Computed values

At the r2SCAN+rVV10 level, wurtzite BeO with Mg on 16.7% of the cation sites (stress-free, one quasi-random Be40Mg8O48 cell, uniform polarization reversal through the layered hexagonal structure) (remark: this method missed its lab check; real films switch at far lower fields) shows an intrinsic coercive field from max. dE/dP along the path, forward switching of 40.4 MV/cm and an ideal coercive field from the steepest point of the switching energy profile, backward of 40.5 MV/cm.
At the DFT (PBEsol) level, ZrO₂, polar orthorhombic phase (Pca21) ((011) film, biaxial strain ε = +1%, uniform switching, oxygen passing through the cation planes via the Pbcm structure) (remark: the same calculation in r2SCAN+rVV10 missed its lab check; real films switch at far lower fields) shows an intrinsic coercive field from max. dE/dP along the path, forward switching of 14.3 MV/cm and an ideal coercive field from the steepest point of the switching energy profile, backward of 14.3 MV/cm.
At the DFT (PBEsol) level, the polar Pca2₁ phase of Hf₀.₅Zr₀.₅O₂ with 3.12 cat.% Ca and 6.25 cat.% Ta (zero external stress, single Zr₁₅Hf₁₄Ta₂CaO₆₄ SQS cell, concerted ferroelectric switching by O migration across the cation layers via Pbcm) (remark: the same calculation in r2SCAN+rVV10 missed its lab check; real films switch at far lower fields) shows an intrinsic coercive field from max. dE/dP along the path, forward switching of 16.8 MV/cm and an ideal coercive field from the steepest point of the switching energy profile, backward of 17.2 MV/cm.
At the DFT (PBEsol) level, Hf₀.₅Zr₀.₅O₂:Mg (Pca2₁, 6.25% cation-site substitution, 3.12% of O sites vacant for charge balance) ((111) epitaxial film, biaxial strain of 0%, alloy modelled by one Hf₁₅Zr₁₅Mg₂O₆₂ SQS, spatially uniform switching via a tetragonal structure) (remark: the same calculation in r2SCAN+rVV10 missed its lab check; the tetragonal structure is distorted; real films switch at far lower fields) shows an intrinsic coercive field from max. dE/dP along the path, forward switching of 9.9 MV/cm and an ideal coercive field from the steepest point of the switching energy profile, backward of 8.8 MV/cm.
According to r2SCAN meta-GGA, polar orthorhombic (Pca21) Hf0.25Zr0.75O2 with Si on 3.12% of the cation sites (stress-free, one quasi-random Zr24Hf7SiO64 cell, uniform polarization reversal with oxygen crossing the cation planes, through Pbcm) (remark: the same calculation in r2SCAN+rVV10 missed its lab check; real films switch at far lower fields) has an intrinsic coercive field from max. dE/dP along the path, forward switching of 17.7 MV/cm and an ideal coercive field from the steepest point of the switching energy profile, backward of 17.8 MV/cm.
According to DFT-LDA, polar orthorhombic (Pca21) Hf0.5Zr0.5O2 with La on 6.25% of the cation sites and H on 3.12% of the anion sites (stress-free, one quasi-random Hf15Zr15La2O62H2 cell, uniform polarization reversal with oxygen crossing the cation planes, through Pbcm) (remark: the same calculation in r2SCAN+rVV10 missed its lab check; real films switch at far lower fields) has an intrinsic coercive field from max. dE/dP along the path, forward switching of 16.4 MV/cm and an ideal coercive field from the steepest point of the switching energy profile, backward of 16.2 MV/cm.
At the r2SCAN+rVV10 level, Hf₀.₅Zr₀.₅O₂:Ba (Pca2₁, 3.12% cation-site substitution, 1.56% of O sites vacant for charge balance) (biaxially strained (0%) (111) film, single Zr₁₆Hf₁₅BaO₆₃ SQS, coherent polarization reversal, O-crossing path through Pbcm (cation planes traversed)) (remark: this method missed its lab check; real films switch at far lower fields) shows an intrinsic coercive field from max. dE/dP along the path, forward switching of 17.1 MV/cm and an ideal coercive field from the steepest point of the switching energy profile, backward of 16.0 MV/cm.
According to DFT-LDA, wurtzite AlN co-doped with Sr (8.33% of cation sites) and Si (8.33% of cation sites) (zero external stress, single Al₄₀Sr₄Si₄N₄₈ SQS cell, concerted ferroelectric switching via layered hexagonal geometry) (remark: the same calculation in r2SCAN+rVV10 missed its lab check; real films switch at far lower fields) has an intrinsic coercive field from max. dE/dP along the path, forward switching of 33.4 MV/cm and an ideal coercive field from the steepest point of the switching energy profile, backward of 33.9 MV/cm.
At the r2SCAN meta-GGA level, HfO₂:Er (Pca2₁, 6.25% cation-site substitution, 1.56% of O sites vacant for charge balance) ((111) epitaxial film, biaxial strain of -2%, alloy modelled by one Hf₃₀Er₂O₆₃ SQS, spatially uniform switching via a tetragonal structure) (remark: the same calculation in r2SCAN+rVV10 missed its lab check; real films switch at far lower fields) shows an intrinsic coercive field from max. dE/dP along the path, forward switching of 12.1 MV/cm and an ideal coercive field from the steepest point of the switching energy profile, backward of 10.9 MV/cm.
At the r2SCAN+rVV10 level, polar orthorhombic (Pca21) ZrO2 with Mg on 6.25% of the cation sites and compensating vacancies on 3.12% of the O sites ((001) film at +2% biaxial strain, one quasi-random Zr30Mg2O62 cell, uniform polarization reversal with oxygen crossing the cation planes, through Pbcm) (remark: this method missed its lab check; includes an atom's hop to another site; real films switch at far lower fields) shows an intrinsic coercive field from max. dE/dP along the path, forward switching of 15.2 MV/cm and an ideal coercive field from the steepest point of the switching energy profile, backward of 15.4 MV/cm.
At the r2SCAN meta-GGA level, o-ZrO₂ (Pca2₁, polar) with 1.56% of O sites vacant and uncompensated ((001) film, in-plane strain 0% (biaxial), Zr₃₂O₆₃ cell, uniform P → −P via Pbcm, O ions crossing cation planes) (remark: the same calculation in r2SCAN+rVV10 missed its lab check; real films switch at far lower fields) shows an intrinsic coercive field from max. dE/dP along the path, forward switching of 14.2 MV/cm and an ideal coercive field from the steepest point of the switching energy profile, backward of 14.3 MV/cm.
According to DFT (PBEsol), ZrO₂:Pr (Pca2₁, 6.25% cation-site substitution, 1.56% of O sites vacant for charge balance) (σ = 0, Zr₃₀Pr₂O₆₃ SQS (one configuration), homogeneous P reversal through P4_2/nmc) (remark: the same calculation in r2SCAN+rVV10 missed its lab check; real films switch at far lower fields) has an intrinsic coercive field from max. dE/dP along the path, forward switching of 7.2 MV/cm and an ideal coercive field from the steepest point of the switching energy profile, backward of 4.2 MV/cm.